| Crystal | System | Theory | Remark | Thermochemical threshold Eth(0 K) [eV] |
|---|---|---|---|---|
| e + PtCl2 → Cl + PtCl+ + 2e (dissociative ionization, gas phase) | - | PBE0-D3(BJ)//ωB97X-D3(BJ) | not checked against measurements | 13.12 |
| electron-induced ion-pair dissociation of gaseous ZnCl(NC4H8) into the ZnCl⁻ anion and a rearranged NC4H8⁺ cation | ligand: pyrrolidino | r2SCAN-D4//ωB97X-D3(BJ) | not checked against measurements | 5.92 |
| NH2⁺ + GaH2 + 2e⁻ fragmentation channel of gas-phase GaH2(NH2) under electron impact | - | PBE0-D3(BJ)//ωB97X-D3(BJ) | not checked against measurements | 14.95 |
| gas-phase dissociative electron attachment e⁻ + GaCl2(Me-amd) → GaCl(Me-amd) + Cl⁻ | Me-amd: N,N'-dimethylacetamidinato | r2SCAN-D4//ωB97X-D3(BJ) | not checked against measurements | 0.87 |
| gas-phase dissociative electron attachment e⁻ + HfMeCl3 → HfMeCl2 + Cl⁻ | - | r2SCAN-D4//ωB97X-D3(BJ) | not checked against measurements | 1.86 |
| electron-induced heterolytic cleavage Nb(SiH3)F4 → Nb(SiH3)F3⁺ + F⁻ in the gas phase | - | r2SCAN-D4//ωB97X-D3(BJ) | not checked against measurements; a ground state's spin is unsure | 9.85 |
| the gas-phase dissociative electron attachment e⁻ + Te(NH2) → Te⁻ + NH2 | - | ωB97M-V//ωB97X-D3(BJ) | not checked against measurements | 0.33 |
| the gas-phase dissociative electron attachment e⁻ + BMeCl2 → BMeCl⁻ + Cl | - | ωB97M-V//ωB97X-D3(BJ) | not checked against measurements | 4.61 |
| gas-phase dissociative ionization e⁻ + nBu → C2H5⁺ + C2H4 + 2 e⁻ | parent molecule: butyl radical | r2SCAN-D4//ωB97X-D3(BJ) | not checked against measurements | 9.27 |
| electron-induced heterolytic cleavage SiOFBr → SiFBr⁺ + O⁻ in the gas phase | - | B2GP-PLYP-D3(BJ)//ωB97X-D3(BJ) | not checked against measurements | 13.78 |
| electron-induced heterolytic cleavage SiHFCl → SiHCl⁺ + F⁻ in the gas phase | - | r2SCAN-D4//ωB97X-D3(BJ) | not checked against measurements | 11.00 |
| the gas-phase dissociative ionization e⁻ + MoHF4 → MoHF3⁺ + F + 2 e⁻ | - | r2SCAN-D4//ωB97X-D3(BJ) | not checked against measurements | 13.44 |
| Cl⁺ fragment ion production via e⁻ + SiOClBr → SiOBr + Cl⁺ + 2e⁻ in the gas phase | - | PBE0-D3(BJ)//ωB97X-D3(BJ) | not checked against measurements | 17.16 |
| gas-phase dissociative electron attachment e⁻ + SnH3(OiPr) → SnH3 + OiPr⁻ | - | B2GP-PLYP-D3(BJ)//ωB97X-D3(BJ) | not checked against measurements | 1.62 |
| the gas-phase dissociative ionization e⁻ + VO(OH)3 → V(OH)3 + O⁺ + 2 e⁻ | - | CCSD(T)//ωB97X-D3(BJ) | not checked against measurements; some of this molecule's thresholds have a large triples correction | 20.03 |
| the gas-phase ion-pair formation e⁻ + C2F5Br → C2F5⁺ + Br⁻ + e⁻ | parent molecule: bromopentafluoroethane | ωB97M-V//ωB97X-D3(BJ) | not checked against measurements | 8.80 |
| electron-induced heterolytic cleavage CH3Br → CH3⁺ + Br⁻ in the gas phase | - | r2SCAN-D4//ωB97X-D3(BJ) | not checked against measurements | 9.64 |
| electron-induced heterolytic cleavage MnCl2 → MnCl⁺ + Cl⁻ in the gas phase | - | B2GP-PLYP-D3(BJ)//ωB97X-D3(BJ) | not checked against measurements | 8.81 |
| electron-induced heterolytic cleavage MoClBr4 → MoClBr3⁺ + Br⁻ in the gas phase | - | B2GP-PLYP-D3(BJ)//ωB97X-D3(BJ) | not checked against measurements | 6.50 |
| gas-phase ion-pair formation e⁻ + TiMeF → TiMe⁺ + F⁻ + e⁻ | - | r2SCAN-D4//ωB97X-D3(BJ) | not checked against measurements | 9.70 |
| H⁺ fragment ion production via e⁻ + OCH2CF3 → CF3CHO + H⁺ + 2e⁻ in the gas phase | parent molecule: 2,2,2-trifluoroethoxyl radical | B2GP-PLYP-D3(BJ)//ωB97X-D3(BJ) | not checked against measurements | 14.53 |
| Cl⁺ fragment ion production via e⁻ + YCl2Br → YClBr + Cl⁺ + 2e⁻ in the gas phase | - | ωB97M-V//ωB97X-D3(BJ) | not checked against measurements | 18.34 |
| dissociative electron ionisation of an isolated GeCl molecule into Ge⁺, neutral Cl and 2 outgoing electrons | - | B2GP-PLYP-D3(BJ)//ωB97X-D3(BJ) | not checked against measurements | 11.75 |
| gas-phase dissociative electron attachment e⁻ + GeMe3(O2CH) → GeMe2(O2CH)⁻ (rearranged) + CH3 | - | r2SCAN-D4//ωB97X-D3(BJ) | not checked against measurements | 1.20 |